Calculated properties

1. CaGe2O5 (P-1), (110) surface: r²SCAN+rVV10 CBM depth below vacuum (semi-local functional) 3.74 eV, semilocal ionization energy 7.26 eV
2. anti-Ruddlesden-Popper Ca$_4$Sb$_2$O(001) surface: r²SCAN+rVV10 CBM depth below vacuum (semi-local functional) 2.76 eV, semilocal ionization energy 3.99 eV
3. Ti2V4O9 (P-3c1), (01-12) surface: r²SCAN+rVV10 CBM depth below vacuum (semi-local functional) 3.34 eV, semilocal ionization energy 4.07 eV
4. Sr-åkermanite (distrontium magnesium disilicate), (001) slab: r²SCAN+rVV10 CBM depth below vacuum (semi-local functional) -1.72 eV, semilocal ionization energy 3.49 eV